First-principles data

With r²SCAN+rVV10, we obtain for a surface N atom (bonded to 2 Al, and to C of the adsorbate; 0.1 Å above the adsorbate-free surface's top heavy atom; one of 2 alike) beside reacted hexafluorobutadiene (split into 3 × F (on Al) and C4F3 (on Al and N)) on bare AlN(10-10) (coverage 1.08 per nm²) (remark: other products may be lower) a smallest bonded N–Al distance of 1.88 Å, a maximum N–Al bond length of 1.93 Å and a N–C bond length to the adsorbate of 1.27 Å.